Computed values

intermetallic Ba2CoGa (space group R3m), constrained to the Ba2PtGa lattice | DFT-HSE06 | electronic density of states near the Fermi level (within about 0.2 eV): 0.795 states/eV per atom